DFT results

Compound & Space group & System & Method & Remark & Hf-177 isotropic HFCC [MHz] & Dipolar ¹⁷⁷Hf hyperfine coupling constant T (A∥ = a$_{iso}$ + 2T) [MHz] \\
\hline
polar orthorhombic HfO$_{2}$ & #29 & Y-for-Hf substitution, charge 0, spin 1/2, about C1 symmetry, nucleus: Hf with 7 O at 2.05 to 2.20 Å, 3.18 Å from the atom with the most spin & PBEsol on HSE06 geometries & a lower, rearranged state exists; the defect's images may have set the spin's place; the electron may be partly the host's own; the isotropic part lacks core polarization & -6.55 & -0.18 \\